DFT results

| Compound | Symmetry | System | Theory | Remark | Result |
|---|---|---|---|---|---|
| post-perovskite calcium iridate | - | at 12 GPa | DFT-PBE | doubtful | density of states within about 0.2 eV of the Fermi level 0.587 states/eV per atom; largest spin moment on one atom 0.276 μB |
| LaLuAl$_2$O$_6$ | P4/mmm | at 4 GPa | PET-OMAD-S+D3(BJ) (machine-learned potential) | - | volume 10.0 Å³ per atom |
| ordered CoAl$_{0.5}$Ga$_{0.5}$ | Fm$\bar{3}$m | - | DFT-r2SCAN | - | density of states within about 0.2 eV of the Fermi level 0.489 states/eV per atom; mean Fermi velocity 2.855 10⁵ m/s; shear modulus (Hill average) 108.8 GPa; Young's modulus (Hill average) 276.5 GPa; elastic constant C11 293.4 GPa; elastic constant C12 155.8 GPa |
| Nb$_3$Al$_3$C$_5$ | P6$_3$/mmc | at 5 GPa | vdW-DF-C09 | - | density of states within about 0.4 eV of the Fermi level 0.290 states/eV per atom |
| HfZrO4 | I41/a | +1.5% biaxial strain in the (001) plane | DFT-PBEsol | - | volume 11.2 Å³ per atom |
| Pb$_2$HfZrO$_6$ | R3m | +1% uniaxial strain along [11-20] | HSE06@PBE | - | calculated band gap 4.02 eV |
| K$_2$Zn$_3$N$_2$Te | P6/mmm | - | DFT (LDA) | - | calculated band gap 0.78 eV |
| Sn$_3$Si$_2$GeS$_{12}$ | P2 | at 2.5 GPa | DFT-PBEsol | doubtful | hole mass (harmonic mean over directions) 0.967 m_e |
| SnGeSi | Imm2 | - | AM05 | - | density of states within about 0.2 eV of the Fermi level 0.073 states/eV per atom |
| cubic sodium monosulfide | - | +1% biaxial strain in the (001) plane | PBE+D3(BJ) | - | calculated band gap 2.60 eV |
| InAlS$_3$ | Cm | - | PBE+D3(BJ) | - | lattice constant a 6.302 Å; lattice constant b 3.675 Å; lattice constant c 8.937 Å; density 3.818 g/cm³; mean distance to the nearest neighbour 2.392 Å; β of the conventional cell 90.69 ° |
| ordered W$_{0.5}$Mo$_{0.5}$O$_3$ | - | atomically thin sheet | HSE06@PBE | doubtful | ionization potential 9.89 eV |